Calculated properties

Sc₂IrCo in Fm-3m / r²SCAN / near-Fermi-level density of states (DOS, window half-width ≈ 0.4 eV): 0.344 states/eV per atom / spin polarization around the Fermi energy: 1.74 % / highest spin moment of any atom: 1.226 Bohr magnetons
VPt3S3Se5 in P3m1 / rVV10 / bulk elastic modulus: 50 GPa
CoCuAl in I4mm, -0.75% uniaxial strain along [100] / OFR2 / near-Fermi-level density of states (DOS, window half-width ≈ 0.2 eV): 0.470 states/eV per atom / mean magnitude of the group velocity on the Fermi surface: 4.012 10⁵ m/s
CsAgS3 in C2/c, +2% biaxial strain in the (001) plane / GGA-PBEsol / harmonic mean of the directional hole effective masses: 1.413 m_e / ΔE vs. the undeformed cell: 1.382 meV/atom / average in-plane stress (tensile positive): 0.438 GPa
Mn₂Fe₃Co₂Pt in C2/m / GGA-PBEsol / lattice parameter a: 8.148 angstrom / b lattice parameter: 5.746 angstrom / c: 5.769 angstrom / ρ_calc: 10.25 g/cm3 / average nearest-neighbor distance ⟨dNN⟩: 2.492 angstrom / conventional-cell β: 134.9 degrees
Zr₂Sn₂S₅Se₃ in P3m1, at 2 GPa / r²SCAN+D3(BJ) / calculated smallest valence-to-conduction band gap at the same k-point: 1.537 eV
TiMoMgC in P6₃mc / HISS / near-Fermi-level density of states (DOS, window half-width ≈ 0.2 eV): 0.348 states/eV per atom
Y₂Pt₃PdGa₂ in P3m1 / HISS / calculated bandgap energy: 0.00 eV
CrNbCN in P4/mmm, (001) plane strained biaxially by +0.8% / GGA-PBEsol / cell volume per atom: 10.0 Å3/atom
UCu₂Ge₂ in I4/mmm / GGA-PBEsol / net magnetization: 0.50 μB/atom [expt.: saturation moment per atom = 0.176 μB]
Sb₃AsTe₃ in R-3m / PET-OMat-S (machine-learned potential) (remark: doubtful: it includes the strain energy of another functional's geometry) / formation enthalpy: -0.06 eV per atom
WPtSe₄ in C2/m / rev-vdW-DF2 / cell volume per atom: 21.5 Å3/atom
Cu₃AgCd₂Si₂O₄Te₄ in C2 / r²SCAN+D4 (remark: doubtful: it includes the strain energy of another functional's geometry) / formation enthalpy: -0.76 eV per atom
Nb6MoPd in Cmmm, at 12 GPa / GGA-PBEsol / near-Fermi-level density of states (DOS, window half-width ≈ 0.2 eV): 0.763 states/eV per atom
Ga₄SnSb₂Te in Fmm2, (001) plane strained biaxially by +1.6% / MACE-MPA-0 (machine-learned potential) / ΔE vs. the undeformed cell: 2.508 meV/atom / average in-plane stress (tensile positive): 0.820 GPa
SnGeSc₄S₈ in R3m / r²SCAN / electron effective mass: 0.90 m_e
Ga₆As₃P₂Sb in Cm, +1% strain applied along the [001] axis / GGA-PBEsol / strong-absorption onset (α = 10 μm⁻¹): 1.354 eV / optical reflectance for 589 nm light: 43.98 % / refractive index at 589 nm: 4.412 / extinction coefficient at 589 nm: 1.489 / refractive index at 193 nm: 1.017 / extinction coefficient at 193 nm: 2.487
Hf₃Zr₃CoBi₂ in P-62m / GGA-PBEsol / near-Fermi-level density of states (DOS, window half-width ≈ 0.2 eV): 0.741 states/eV per atom
Li₂RuO₃ in Immm / r²SCAN / near-Fermi-level density of states (DOS, window half-width ≈ 0.2 eV): 0.212 states/eV per atom / spin polarization around the Fermi energy: -96.55 % / highest spin moment of any atom: 1.468 Bohr magnetons
Ta₆FeAlGa in P-6, -0.5% strain applied along the [0001] axis / r²SCAN / mean transverse strain ε_trans: 0.207 %
BaSrY₂O₅ in P-1, P-1 ordering, 100% unlike pairs / r²SCAN / cell volume per atom: 16.7 Å3/atom
K₅AgO₂Se in P4/mmm, in the K₅AgO₂Po lattice / AK13 / electron effective mass: 1.33 m_e
Na₂SrBe₂F₈ in R-3m / SevenNet-0+D3(BJ) (machine-learned potential) / lowest zone-center optical phonon frequency (negative if imaginary): -86.58 cm^-1
TaSiC₂ in Pmm2 / GGA-PBEsol / cell volume per atom: 11.4 Å3/atom